* amorphous In-Ga oxide (In:Ga = 1:1), In atom (neighbours O at 2.10, 2.12, 2.18, 2.24, 2.26 and 2.44 Å; nearest metal Ga at 3.06 Å; 4.8 Å from the defect) at an O vacancy with one H 3.2 Å away (charge 0; as H on metal; the missing O was bonded to 1 In and 2 Ga; the metals nearest to the vacant site are In at 1.6 Å, Ga at 2.0 Å, Ga at 2.7 Å, Ga at 3.5 Å and In at 3.7 Å): LAK on r2SCAN geometries (remark: not checked against measurements; a learned potential made the glass; the isotropic part lacks core polarization; this form is never the stable one in HSE06) isotropic part of the ¹¹⁵In hyperfine tensor 39.2 MHz, ¹¹⁵In hyperfine coupling tensor principal component (smallest in magnitude) 36.5 MHz, second-strongest principal hyperfine coupling to the indium-115 nucleus 37.2 MHz, ¹¹⁵In hyperfine interaction along the principal axis of strongest coupling 43.8 MHz
* amorphous phase of In-Ga-Zn-O with 2:1:3 cation stoichiometry, In atom (neighbours O at 2.20, 2.20, 2.24, 2.28 and 2.37 Å; nearest metal Zn at 2.99 Å; 2.13 Å from the defect) with the most spin in its sphere at an O vacancy with one H 2.9 Å away (charge 0; as H on metal; the missing O was bonded to 3 In; the metals nearest to the vacant site are In at 2.1 Å, In at 2.5 Å, In at 2.6 Å, Ga at 2.7 Å and Ga at 3.1 Å): LAK on r2SCAN geometries (remark: not checked against measurements; a learned potential made the glass; the structure isn't a minimum in HSE06; it may ionize in a larger cell; the isotropic part lacks core polarization; this form is never the stable one in HSE06) isotropic part of the ¹¹⁵In hyperfine tensor 4769 MHz, ¹¹⁵In hyperfine coupling tensor principal component (smallest in magnitude) 4692 MHz, second-strongest principal hyperfine coupling to the indium-115 nucleus 4695 MHz, ¹¹⁵In hyperfine interaction along the principal axis of strongest coupling 4922 MHz
* amorphous phase of In-Ga-Zn-O with 3:1:1 cation stoichiometry, In atom (neighbours O at 2.09, 2.11, 2.15 and 2.21 Å; nearest metal In at 3.15 Å; 2.01 Å from the defect) with the most spin in its sphere at an O vacancy with one H 3.0 Å away (charge 0; as H on metal; the missing O was bonded to 2 In, 1 Ga and 1 Zn; the metals nearest to the vacant site are In at 2.0 Å, In at 2.1 Å, In at 2.5 Å, Zn at 2.6 Å and Ga at 3.2 Å): r2SCAN meta-GGA (remark: not checked against measurements; a learned potential made the glass; this method's Ga and In couplings were 30 to 70% too small in two measured radicals; the isotropic part lacks core polarization; this form is never the stable one in HSE06) isotropic part of the ¹¹⁵In hyperfine tensor 2420 MHz, ¹¹⁵In hyperfine coupling tensor principal component (smallest in magnitude) 2350 MHz, second-strongest principal hyperfine coupling to the indium-115 nucleus 2354 MHz, ¹¹⁵In hyperfine interaction along the principal axis of strongest coupling 2557 MHz
* amorphous phase of In-Ga-Zn-O with 4:2:3 cation stoichiometry, In atom (neighbours O at 2.06, 2.11, 2.16, 2.18 and 2.26 Å; nearest metal In at 3.15 Å; 5.34 Å from the defect) at an O vacancy holding one H (charge 0; as H on metal; the missing O was bonded to 2 In and 1 Zn; nearest metals Zn at 1.8 Å, In at 1.8 Å, In at 3.3 Å, Ga at 3.5 Å and In at 3.5 Å): HSE06 on r2SCAN geometries (remark: not checked against measurements; a learned potential made the glass; it may ionize in a larger cell; this method's Ga and In couplings were 30 to 70% too small in two measured radicals; the isotropic part lacks core polarization; this form is never the stable one in HSE06) isotropic part of the ¹¹⁵In hyperfine tensor 74.3 MHz, ¹¹⁵In hyperfine coupling tensor principal component (smallest in magnitude) 72.6 MHz, second-strongest principal hyperfine coupling to the indium-115 nucleus 72.8 MHz, ¹¹⁵In hyperfine interaction along the principal axis of strongest coupling 77.5 MHz
* amorphous phase of In-Ga-Zn-O with 2:3:1 cation stoichiometry, In atom (neighbours O at 2.07, 2.08, 2.11, 2.14 and 2.19 Å; nearest metal Ga at 3.14 Å; 5.97 Å from the defect) at an O vacancy with one H 6.0 Å away (charge 0; as H on metal; the missing O was bonded to 1 In and 2 Ga; the metals nearest to the vacant site are In at 2.0 Å, Zn at 2.2 Å, Ga at 2.5 Å, Ga at 3.0 Å and In at 3.1 Å): HSE06 on r2SCAN geometries (remark: not checked against measurements; a learned potential made the glass; this method's Ga and In couplings were 30 to 70% too small in two measured radicals; the isotropic part lacks core polarization; this form is never the stable one in HSE06) isotropic part of the ¹¹⁵In hyperfine tensor 30.4 MHz, ¹¹⁵In hyperfine coupling tensor principal component (smallest in magnitude) 29.4 MHz, second-strongest principal hyperfine coupling to the indium-115 nucleus 30.3 MHz, ¹¹⁵In hyperfine interaction along the principal axis of strongest coupling 31.4 MHz
* a-InGaO (In:Ga = 1:2), In atom (neighbours O at 2.14, 2.15, 2.20 and 2.22 Å; H at 2.42 Å; nearest metal Ga at 3.02 Å; 2.26 Å from the defect) with the most spin in its sphere at an O vacancy holding one H (charge 0; as H on metal; the missing O was bonded to 1 In and 3 Ga; nearest metals Ga at 1.4 Å, Ga at 2.2 Å, In at 2.3 Å, Ga at 2.7 Å and Ga at 3.3 Å): LAK on r2SCAN geometries (remark: not checked against measurements; a learned potential made the glass; it may ionize in a larger cell; the isotropic part lacks core polarization; this form is never the stable one in HSE06) isotropic part of the ¹¹⁵In hyperfine tensor 5632 MHz, ¹¹⁵In hyperfine coupling tensor principal component (smallest in magnitude) 5552 MHz, second-strongest principal hyperfine coupling to the indium-115 nucleus 5553 MHz, ¹¹⁵In hyperfine interaction along the principal axis of strongest coupling 5792 MHz
* a-InGaO (In:Ga = 1:5), In atom (neighbours O at 2.08, 2.09, 2.15, 2.23, 2.38 and 2.40 Å; nearest metal Ga at 2.96 Å; 6.86 Å from the defect) at an O vacancy holding one H (charge 0; as H on metal; the missing O was bonded to 3 Ga; nearest metals Ga at 2.1 Å, Ga at 2.3 Å, Ga at 2.5 Å, Ga at 3.2 Å and In at 3.4 Å): r2SCAN meta-GGA (remark: not checked against measurements; a learned potential made the glass; this method's Ga and In couplings were 30 to 70% too small in two measured radicals; the isotropic part lacks core polarization; this form is never the stable one in HSE06) isotropic part of the ¹¹⁵In hyperfine tensor 53.3 MHz, ¹¹⁵In hyperfine coupling tensor principal component (smallest in magnitude) 52.6 MHz, second-strongest principal hyperfine coupling to the indium-115 nucleus 52.7 MHz, ¹¹⁵In hyperfine interaction along the principal axis of strongest coupling 54.4 MHz